Task: estimate the r2SCAN result for interstitial O near the interface of monoclinic HfO2(001) on amorphous SiO2 (5.2 Å into the amorphous SiO2 from interface 2, bonded to 1 O + 2 Si at charge +1, bonded to 2 Si at charge -2) (remark: one site in one model; a metastable level in HSE06; the same calculation in HSE06 missed its lab check).
Answer: defect level (0/-1) measured from the valence band edge of monoclinic HfO2 2.04 eV